{"compound": "ThGa2", "space_group": "#141", "system": "germanium-for-gallium substitution, biaxial ε∥ = +1.6% on (001), doping level 1/20", "method": "PET-OMat-S (machine-learned potential)", "substitution energy [eV]": 0.15}
{"compound": "3C-carborundum", "system": "antimony-for-silicon substitution, substituted fraction x = 1/27", "method": "DFT-PBE", "remark": "doubtful: it includes the strain energy of another functional's geometry", "substitution energy [eV]": 4.17}
{"compound": "Cd3S2Se", "space_group": "P3m1", "system": "As substituting for Se (site 1 of 2), 1 in 6", "method": "optB88-vdW", "remark": "doubtful: it includes the strain energy of another functional's geometry", "substitution energy [eV]": 1.95}
{"compound": "ScAlCl6", "space_group": "#148", "system": "mercury-for-aluminum substitution, substituted fraction x = 1/4", "method": "PW91", "remark": "doubtful: it includes the strain energy of another functional's geometry", "substitution energy [eV]": 4.52}